Computed values

We ran r2SCAN+D3(BJ)+SOC on a 2D slab of monoclinic TeSe₂ [C2] (5 ML) and found that its cleavage energy is 0.39 J/m².
We ran PET-OMat-S (machine-learned potential) on tetragonal Ta₄Mo₃WN₄ [I4mm] and found that its energy of formation is -0.77 eV per atom.
We ran r²SCAN on Li2Ta3N5 [C2/m] and found that its energy of formation is -1.30 eV per atom.
When Al2BAs3 [I-4m2] is calculated with N12-SX, the computed smallest direct gap is 1.665 eV.
We ran r²SCAN on the (0 1 0) surface plane of orthorhombic Y₂Ni₂Ga [Immm] (10.6 Å thin film) and found that its mean distance to the nearest neighbour is 2.564 Å, its distance between the film's outermost nuclei is 9.825 Å and its shortest distance between two atoms is 2.216 Å.
When the (1 0 0) surface plane of tetragonal Rh₃Pt [I4/mmm] (3.8 Å thin film) is calculated with HISS, the density of states within about 0.2 eV of the Fermi level is 1.223 states/eV per atom.
When the Hᵢ× defect in monoclinic LiOsCl₆ [C2/m] (supercell size: 32 atoms) is calculated with PBE0, the computed gap between filled and empty levels is 1.086 eV, the net spin moment of the cell is 1 μB and the largest spin moment on one atom is 1.889 μB.
We ran GGA-PBEsol on the Al_Yb× defect in tetragonal YbGa₂Al₂ [I4/mmm] (supercell size: 25 atoms) and found that its density of states within about 0.4 eV of the Fermi level is 1.044 states/eV per atom.
We ran PET-OMat-S (machine-learned potential) on monoclinic CdSnAsSb [Cm] and found that its bulk modulus is 37 GPa.
When a neutral Te-on-Pt antisite (site 3 of 3) in TaPt3Se6Te2 [P3m1] (36-atom cell, from the pure elements) is calculated with DFT-LDA (remark: doubtful: it includes the strain energy of another functional's geometry), the defect formation energy is 1.37 eV.
When the V_Hf× defect (site 1 of 3) in trigonal Hf₃TaAl₂C₂ [P3m1] (supercell size: 32 atoms) is calculated with r²SCAN, the density of states within about 0.4 eV of the Fermi level is 0.332 states/eV per atom.
We ran r²SCAN on monoclinic VCo₅ [C2/m] (remark: doubtful) and found that its volume is 11.1 Å³ per atom.
We ran MS1 on the Ga_Au defect (4-fold site) in tetragonal Ba₂PdAu₃Zn₄ [P-4m2] (1 out of 12) (remark: doubtful: it includes the strain energy of another functional's geometry) and found that its substitution energy is 0.54 eV.
We ran HSE on the (0 1 0) surface plane of orthorhombic LaPdZn₂Si [Imm2] (8.6 Å thin film) and found that its work function is 3.39 eV.
We ran rMS-RPBEl on monoclinic Sc₆BiSe₃ [P2₁/m] and found that its density of states within about 0.4 eV of the Fermi level is 0.667 states/eV per atom.
When tetragonal Sc₄FeRuPd₂ [P4/mmm] is calculated with TM, the density of states within about 0.4 eV of the Fermi level is 0.393 states/eV per atom.
We ran r2SCAN+SOC on the (1 1 0) surface plane of tetragonal ScTe [P4/nmm] (5.6 Å thin film) and found that its work function is 3.65 eV.
We ran GGA-PBEsol on a (110)-cut slab of Ta₄WMo (slab thickness of about 9 Å) and found that its density of states within about 0.2 eV of the Fermi level is 0.888 states/eV per atom.
We ran HSE12s on the (11-20) surface of HfNbInC [P-3m1] (8.1 Å film) and found that its density of states within about 0.2 eV of the Fermi level is 0.540 states/eV per atom.
When the V_S× defect (site 4 of 8) in trigonal Sn₃Pt₂S₈Se₂ [P3m1] (supercell size: 60 atoms) is calculated with rVV10, the computed gap between filled and empty levels is 0.054 eV.
When monoclinic HfZr₂N₃ [P2₁/m] is calculated with rMS-RPBEl, the energy of formation is -1.64 eV per atom.
We ran r²SCAN on the (0 0 1) surface plane of monoclinic Cr₂Rh₃Pt₄ [C2/m] (15.3 Å thin film) (remark: not the ground state; doubtful) and found that its mean distance to the nearest neighbour is 2.659 Å, its distance between the film's outermost nuclei is 14.38 Å and its shortest distance between two atoms is 2.604 Å.
We ran r²SCAN on the (0 1 0) surface plane of monoclinic Y₂Se₃ [C2/c] (12.0 Å thin film) and found that its electron affinity is 3.46 eV.
When rhombohedral Y₂Sc₂GaN₅ [R3m] is calculated with AM05, the computed widest gap near the Fermi level is 0.295 eV and the computed gap between filled and empty levels is 0.295 eV.